DFT results

[DFT (r2SCAN)] Zn2TiSc (space group Fm-3m, No. 225): dip position in the reflection spectrum = 550 nm, reflectance at the dip = 42 %
[DFT (r2SCAN)] Zr2HfMg2 (space group I4/mmm, No. 139): mean Bader atomic volume of magnesium = 16.3 Å^3, mean Bader atomic volume of hafnium = 22.2 Å^3, mean Bader atomic volume of zirconium = 29.3 Å^3
[r2SCAN+rVV10] Al2SrTe4 (space group P4/nbm, No. 125): Vzz(Sr) = 1.94 ×10²¹ V/m², EFG asymmetry parameter η at the Sr site = 0.00, Sr quadrupolar coupling constant CQ (absolute value) = 14.3 MHz, highest NQR transition frequency for Sr = 2.38 MHz, Vzz(Te) = -24.1 ×10²¹ V/m², EFG asymmetry parameter η at the Te site = 0.45
[DFT (r2SCAN)] Co2NbB4 (space group Immm, No. 71): Nb 4d orbital occupancy per atom = 4.2, barycentre of the filled part of the Nb 4d band referenced to the Fermi energy = -4.40 eV, Co 3d orbital occupancy per atom = 7.8, barycentre of the filled part of the Co 3d band referenced to the Fermi energy = -2.19 eV, B 2p orbital occupancy per atom = 2.5, barycentre of the filled part of the B 2p band referenced to the Fermi energy = -5.44 eV